Computed values

According to hybrid DFT (HSE06), the Ga–vacancy pair (Ga_Ge–V_Ge) in diamond-cubic Ge (at the measured lattice, charge 0, spin 1/2, about Cs symmetry, nucleus: Ge with 4 Ge at 2.45 to 2.47 Å, 4.15 Å from the atom with the most spin) (remark: sensitive to the k-mesh; rough, as it's sensitive to the k-mesh; the isotropic part lacks core polarization) has a ⁷³Ge A-tensor principal component with the smallest absolute value of -11.5 MHz, a principal HFCC A(⁷³Ge), intermediate in magnitude of -11.8 MHz and a largest-magnitude principal value of the ⁷³Ge hyperfine tensor of -17.4 MHz.